Calculated properties

With HSE06, we obtain for Mg on Ga's site next to Mg on Ga's site in β-Ga2O3 (space group C2/m) (charge +1, spin 3/2, on the Ga site with 6 O at a mean 2.00 Å and the Ga site with 6 O at a mean 2.00 Å, about C1 symmetry, nucleus: Ga with 4 O at 1.80 to 1.91 Å, 1.91 Å from the atom with the most spin) (remark: the isotropic part lacks core polarization) a principal ⁶⁹Ga hyperfine value (smallest in size) of -25.3 MHz, a principal ⁶⁹Ga hyperfine value (middle in size) of -26.9 MHz and a principal ⁶⁹Ga hyperfine value (largest in size) of -28.0 MHz.
Calculations on Pt on Ga's site in wurtzite GaN (space group P63mc) (charge +1, spin 1, about Cs symmetry, nucleus: Ga with 4 N at 1.93 to 1.99 Å, 3.16 Å from the atom with the most spin, mean of 2 alike) with HSE06 (remark: the ground state is unsure; the isotropic part lacks core polarization) yield a principal ⁶⁹Ga hyperfine value (smallest in size) of -9.86 MHz, a principal ⁶⁹Ga hyperfine value (middle in size) of -10.9 MHz and a principal ⁶⁹Ga hyperfine value (largest in size) of -11.7 MHz.